Simulation summary

1. monoclinic Cd3Ga3Sb3SeS2 in Cm: PBE0 calculated smallest direct gap 1.553 eV
2. Tl2PdHgCl6 in C2/m: GGA-PBEsol lowest optical phonon at the zone centre (negative if imaginary) 24.24 cm⁻¹, mean electronic relative permittivity 4.601, long-wavelength refractive index (mean over directions) 2.145
3. orthorhombic La-Co-Ni-Cu compound La2Co5NiCu4 in Cmmm: r²SCAN spin polarisation near the Fermi level -40.67 %, largest spin moment on one atom 1.729 μB, energy of mixing from LaNi3Cu2 and LaCo3Cu2 in the P6/mmm structure 8.838 meV/atom
4. Sc2YN3 in Pmmn: HSE (remark: doubtful: it includes the strain energy of another functional's geometry) energy of formation -2.0 eV/atom